First-principles data

At the collision-limit rate theory on ωB97M-V//ωB97X-D3(BJ) level, the gas-phase protonolysis CuI + (CH3)2NNH2 → Cu(CH3N(CH3)NH) + HI (remark: this method missed its lab check on rates; no saddle was found, and the real rate may be far lower; the pair may be trapped as a complex) shows a log10 of an upper bound on the fraction of collisions that lead to reaction at 100 °C in the high-pressure limit of -23.6, a log10 of an upper bound on the fraction of collisions that lead to reaction at 200 °C in the high-pressure limit of -18.7, a log10 of an upper bound on the fraction of collisions that lead to reaction at 300 °C in the high-pressure limit of -15.5 and a log10 of an upper bound on the fraction of collisions that lead to reaction at 400 °C in the high-pressure limit of -13.3. According to collision-limit rate theory on ωB97M-V//ωB97X-D3(BJ), the gas-phase ligand exchange InHCl2 + BH3 → InH2Cl + BH2Cl (remark: not checked against measurements; no saddle was found, and the real rate may be far lower) has a log10 of an upper bound on the fraction of collisions that lead to reaction at 100 °C in the high-pressure limit of -0.7, a log10 of an upper bound on the fraction of collisions that lead to reaction at 200 °C in the high-pressure limit of -0.6, a log10 of an upper bound on the fraction of collisions that lead to reaction at 300 °C in the high-pressure limit of -0.5 and a log10 of an upper bound on the fraction of collisions that lead to reaction at 400 °C in the high-pressure limit of -0.4. At the collision-limit rate theory on ωB97M-V//ωB97X-D3(BJ) level, gas-phase ligand exchange between TiH2Cl2 and AlH3 to form TiH3Cl and AlH2Cl (remark: not checked against measurements; no saddle was found, and the real rate may be far lower; the pair may be trapped as a complex) shows a log10 of an upper bound on the fraction of collisions that lead to reaction at 100 °C in the high-pressure limit of -5.1, a log10 of an upper bound on the fraction of collisions that lead to reaction at 200 °C in the high-pressure limit of -3.9, a log10 of an upper bound on the fraction of collisions that lead to reaction at 300 °C in the high-pressure limit of -3.1 and a log10 of an upper bound on the fraction of collisions that lead to reaction at 400 °C in the high-pressure limit of -2.6. According to collision-limit rate theory on ωB97M-V//ωB97X-D3(BJ), the gas-phase ligand exchange Ni(CH2CHCH2)Cp + Ga(CH3)3 → Ni(CH3)Cp + Ga(CH2CHCH2)(CH3)2 (remark: not checked against measurements; no saddle was found, and the real rate may be far lower; part of the path wasn't followed, so the barrier may be higher; one step's saddle wasn't found in DFT; needs a change of spin, so may be far slower) has a log10 of an upper bound on the reaction probability per collision (100 °C, singlet path, high-pressure limit) of -12.1, a log10 of an upper bound on the reaction probability per collision (200 °C, singlet path, high-pressure limit) of -9.0, a log10 of an upper bound on the reaction probability per collision (300 °C, singlet path, high-pressure limit) of -7.0 and a log10 of an upper bound on the reaction probability per collision (400 °C, singlet path, high-pressure limit) of -5.6. At the collision-limit rate theory on ωB97M-V//ωB97X-D3(BJ) level, the protolytic elimination of HI from Hf(NH2)2I2 + NH3 to form Hf(NH2)3I in the gas phase (remark: this method missed its lab check on rates; no saddle was found, and the real rate may be far lower; a second search found a slower path, over a saddle) shows a log10 of an upper bound on the fraction of collisions that lead to reaction at 100 °C in the high-pressure limit of -10.7, a log10 of an upper bound on the fraction of collisions that lead to reaction at 200 °C in the high-pressure limit of -8.5, a log10 of an upper bound on the fraction of collisions that lead to reaction at 300 °C in the high-pressure limit of -7.0 and a log10 of an upper bound on the fraction of collisions that lead to reaction at 400 °C in the high-pressure limit of -5.9. According to collision-limit rate theory on ωB97M-V//ωB97X-D3(BJ), the gas-phase ligand exchange AlHCl2 + BH3 → AlH2Cl + BH2Cl (remark: not checked against measurements; no saddle was found, and the real rate may be far lower; the pair may be trapped as a complex) has a log10 of an upper bound on the fraction of collisions that lead to reaction at 100 °C in the high-pressure limit of -7.7, a log10 of an upper bound on the fraction of collisions that lead to reaction at 200 °C in the high-pressure limit of -6.0, a log10 of an upper bound on the fraction of collisions that lead to reaction at 300 °C in the high-pressure limit of -4.9 and a log10 of an upper bound on the fraction of collisions that lead to reaction at 400 °C in the high-pressure limit of -4.1. At the collision-limit rate theory on ωB97M-V//ωB97X-D3(BJ) level, the gas-phase ligand exchange Al(CH3CH(CH3)O)(CH3)2 + Zn(C2H5)2 → Al(CH3CH(CH3)O)(C2H5)(CH3) + Zn(C2H5)(CH3) (remark: not checked against measurements; no saddle was found, and the real rate may be far lower) shows a log10 of an upper bound on the fraction of collisions that lead to reaction at 100 °C in the high-pressure limit of -0.3, a log10 of an upper bound on the fraction of collisions that lead to reaction at 200 °C in the high-pressure limit of -0.4, a log10 of an upper bound on the fraction of collisions that lead to reaction at 300 °C in the high-pressure limit of -0.4 and a log10 of an upper bound on the fraction of collisions that lead to reaction at 400 °C in the high-pressure limit of -0.4. At the collision-limit rate theory on ωB97M-V//ωB97X-D3(BJ) level, the gas-phase ligand exchange Zn(C2H5)2 + Al(N(CH3)2)3 → Zn(N(CH3)2)(C2H5) + Al(N(CH3)2)2(C2H5) (remark: not checked against measurements; no saddle was found, and the real rate may be far lower; the pair may be trapped as a complex) shows a log10 of an upper bound on the fraction of collisions that lead to reaction at 100 °C in the high-pressure limit of -5.6, a log10 of an upper bound on the fraction of collisions that lead to reaction at 200 °C in the high-pressure limit of -4.1, a log10 of an upper bound on the fraction of collisions that lead to reaction at 300 °C in the high-pressure limit of -3.2 and a log10 of an upper bound on the fraction of collisions that lead to reaction at 400 °C in the high-pressure limit of -2.6. According to collision-limit rate theory on ωB97M-V//ωB97X-D3(BJ), the gas-phase abstraction Ru(CH2CHCHCH2)(PhEt) + Br → Ru(cyclo[C(CH2CH2)CHCHCHCHCH])(CH2CHCHCH2) + HBr (PhEt: ethylbenzene) (remark: not checked against measurements; no saddle was found, and the real rate may be far lower; the pair may be trapped as a complex) has a log10 of an upper bound on the fraction of collisions that lead to reaction at 100 °C in the high-pressure limit of -7.4, a log10 of an upper bound on the fraction of collisions that lead to reaction at 200 °C in the high-pressure limit of -5.5, a log10 of an upper bound on the fraction of collisions that lead to reaction at 300 °C in the high-pressure limit of -4.2 and a log10 of an upper bound on the fraction of collisions that lead to reaction at 400 °C in the high-pressure limit of -3.3.